DFT results

formula  symmetry  functional  remark  highest zone-center phonon [cm-1]
SrLaBi  I4/mmm  PET-OMat-S (machine-learned potential)  without LO-TO splitting  106
TaNbP2  Pmm2  DFT (PBEsol)  without LO-TO splitting  402
TiNbSiGe  Cm  PET-OMat-S (machine-learned potential)  without LO-TO splitting  396
K2MgH2F2  I4/mmm  SevenNet-l3i5 (machine-learned potential)  without LO-TO splitting  1079
Hg2Zn2S3Se  P3m1  DFT (PBE)  without LO-TO splitting  305
WMo2Si6  Immm  MACE-MPA-0 (machine-learned potential)  without LO-TO splitting  410
InAlCTe  R3m  MACE-MPA-0 (machine-learned potential)  doubtful: it relaxed to a cell whose proportions differ from the given one's by over 8%; without LO-TO splitting  531
MnFePBr  Pmm2  rVV10  without LO-TO splitting  367